Computed values

Pt(CO)2⁻ formation from gaseous Pt(CO)3 by electron-induced dipolar dissociation with loss of CO⁺
functional: CCSD(T)//ωB97X-D3(BJ)
remark: not checked against measurements
thermochemical threshold Eth(0 K): 13.93 eV

the gas-phase dissociative electron attachment e⁻ + SbH2(NHtBu) → SbH2⁻ + NHtBu
functional: PBE0-D3(BJ)//ωB97X-D3(BJ)
remark: not checked against measurements
thermochemical threshold Eth(0 K): 0.95 eV

the gas-phase dissociative ionization e⁻ + BF3(PMe3) → BF3 + PMe3⁺ + 2 e⁻
functional: CCSD(T)//ωB97X-D3(BJ)
remark: not checked against measurements
thermochemical threshold Eth(0 K): 8.47 eV

gas-phase dissociative ionization e⁻ + MoCl5(OSiMe3) → MoCl4(OSiMe3)⁺ + Cl + 2 e⁻
functional: ωB97M-V//ωB97X-D3(BJ)
remark: not checked against measurements
thermochemical threshold Eth(0 K): 9.70 eV

the gas-phase dissociative electron attachment e⁻ + RhH(chd) → RhH⁻ + chd, chd: 1,3-cyclohexadiene
functional: CCSD(T)//ωB97X-D3(BJ)
remark: not checked against measurements; some of this molecule's thresholds have a large triples correction; spin-contaminated
thermochemical threshold Eth(0 K): 1.40 eV

the gas-phase dissociative ionization e⁻ + Ti(tBu)(OMe)3 → Ti(tBu)(OMe)2⁺ + OCH3 + 2 e⁻
functional: ωB97M-V//ωB97X-D3(BJ)
remark: not checked against measurements
thermochemical threshold Eth(0 K): 10.38 eV

the gas-phase dissociative ionization e⁻ + Ge(OH)(iPr-amd) → Ge(iPr-amd)⁺ + OH + 2 e⁻, iPr-amd: N,N'-diisopropylacetamidinato
functional: ωB97M-V//ωB97X-D3(BJ)
remark: not checked against measurements
thermochemical threshold Eth(0 K): 9.61 eV

gas-phase dissociative ionization e⁻ + TiCl3(hmds) → TiCl2(hmds) + Cl⁺ + 2 e⁻, hmds: bis(trimethylsilyl)amido
functional: B2GP-PLYP-D3(BJ)//ωB97X-D3(BJ)
remark: not checked against measurements
thermochemical threshold Eth(0 K): 17.06 eV

gas-phase dissociative ionization e⁻ + Al(OH)(Me-amd)2 → Al(OH)(Me-amd)⁺ + Me-amd + 2 e⁻, Me-amd: N,N'-dimethylacetamidinato
functional: ωB97M-V//ωB97X-D3(BJ)
remark: not checked against measurements
thermochemical threshold Eth(0 K): 9.86 eV

gas-phase dissociative ionization e⁻ + Mg(SMe)2 → Mg(SMe) + SMe⁺ (rearranged) + 2 e⁻
functional: B2GP-PLYP-D3(BJ)//ωB97X-D3(BJ)
remark: not checked against measurements
thermochemical threshold Eth(0 K): 11.04 eV

the gas-phase ion-pair formation e⁻ + SbCl3(NMe3) → SbCl2(NMe3)⁺ + Cl⁻ + e⁻
functional: r2SCAN-D4//ωB97X-D3(BJ)
remark: not checked against measurements
thermochemical threshold Eth(0 K): 5.98 eV

gas-phase ion-pair formation e⁻ + BCl(NMe2) → BCl⁻ + NMe2⁺ (rearranged) + e⁻
functional: ωB97M-V//ωB97X-D3(BJ)
remark: not checked against measurements
thermochemical threshold Eth(0 K): 9.44 eV